Simulation summary

With r²SCAN, we obtain for BaMg2In (Cmcm) an elastic stiffness C44 of 10.8 GPa, an elastic stiffness C55 of 22.3 GPa and an elastic stiffness C66 of 15.6 GPa.
With r²SCAN, we obtain for TaSiSb (P4/nmm) an elastic stiffness C11 of 262 GPa, an elastic stiffness C12 of 87.5 GPa, an elastic stiffness C13 of 87.5 GPa, an elastic stiffness C33 of 275 GPa, an elastic stiffness C44 of 106 GPa and an elastic stiffness C66 of 132 GPa.
Calculations on C10H18O4Pb (P-1) with r2SCAN+rVV10 yield an elastic stiffness C44 of 5.1 GPa, an elastic stiffness C55 of 9.4 GPa, an elastic stiffness C66 of 3.6 GPa, an elastic stiffness C14 of 0.6 GPa, an elastic stiffness C15 of 1.2 GPa and an elastic stiffness C16 of 0.7 GPa.
Calculations on monoclinic La4 N1 P1 Se2 (P2/m, No. 10) with r2SCAN+rVV10 yield an elastic stiffness C46 of 19.7 GPa.